First-principles data

crystal  symmetry  theory  shallow-donor binding energy in the hydrogenic effective-mass approximation [meV]  effective donor Bohr radius aD [angstrom]  static dielectric constant for point-charge screening
Be2Sn2As3P  C2  DFT (r2SCAN)  29.7  18.3  12.9